compound & symmetry & case & method & remark & spin density integrated over the atom's Voronoi cell [electrons] \\
\hline
HfO2 & Pca21 & Al on Hf's site next to Ti on Hf's site, charge 0, spin 1/2, about C1 symmetry, nucleus: Ti with 7 O at 1.84 to 2.70 Å, part of the defect, 2.7 Å from the atom with the most spin & DD-PBE0 on HSE06 geometries & a lower, rearranged state exists; the electron may be partly the host's own & -0.005 \\